Compound & Case & Functional & Remark & Reaction energy without zero-point or thermal corrections [eV] & Free energy change of the reaction at 200 °C, 1 bar of each gas [eV] & Free energy change of the reaction at 300 °C, 1 bar of each gas [eV] & Free energy change of the reaction at 400 °C, 1 bar of each gas [eV] \\
\hline
reaction Sc(Me-amd)3(g) + SiH3N(CH3)2(g) → ScSi(s) + CH3NCH2(g) + 3 C2H4(g) + 6 HCN(g) + 13/2 H2(g) & Me-amd: N,N'-dimethylacetamidinate & r2SCAN+rVV10//rev-vdW-DF2 & this method missed its lab check, putting depositions too far uphill & 17.46 & 5.81 & 3.78 & 1.74 \\
reaction 2 Cu(s) + H2O2(g) → Cu2O(s) + H2O(g) & - & rev-vdW-DF2 & not checked against measurements & -2.42 & -2.42 & -2.41 & -2.40 \\
Rh(CH$_2$CHCH$_2$)(CO)$_2$(g) + (7/2) O$_3$(g) = Rh(s) + 5 CO$_2$(g) + (5/2) H$_2$O(g) & - & optB88-vdW//rev-vdW-DF2 & this method missed its lab check, putting depositions too far uphill & -27.90 & -29.36 & -29.70 & -30.04 \\
the reaction 3 Ni(CO)4(g) + Al(CH3)3(g) → Ni3Al(s) + 12 CO(g) + 3 CH3(g) & - & optB88-vdW//rev-vdW-DF2 & this method missed its lab check, putting depositions too far uphill & 11.93 & 4.00 & 2.52 & 1.06 \\
the reaction 2 AlH3(N(CH3)3)(g) + 2 WOCl4(g) → W(s) + WO2Cl2(g) + 2 AlCl3(g) + 2 N(CH3)3(g) + 3 H2(g) & - & RPBE//rev-vdW-DF2 & this method missed its lab check, putting depositions too far uphill & -4.74 & -7.42 & -7.94 & -8.45 \\
the reaction MoCl5(g) + H2(g) + NH3(g) → MoN(s) + 5 HCl(g) & - & r2SCAN+rVV10//rev-vdW-DF2 & this method missed its lab check, putting depositions too far uphill & 0.59 & -0.84 & -1.07 & -1.31 \\
the reaction Ni(acac)2(g) + 4/3 Al(CH3)3(g) → Ni(s) + 4/3 Al(acac)(CH3)2(g) + 2/3 CH3C(CH2)OH(g) + 7/6 C2H4(g) + 1/3 CO2(g) & acac: acetylacetonate & RPBE//rev-vdW-DF2 & this method missed its lab check, putting depositions too far uphill & -1.96 & -2.72 & -2.88 & -3.03 \\
reaction TaH3Cp2(g) + 2 SiH4(g) → TaSi2(s) + 5 C2H2(g) + 11/2 H2(g) & - & rev-vdW-DF2 & this method missed its lab check, putting depositions too far uphill & 9.85 & 4.07 & 2.99 & 1.90 \\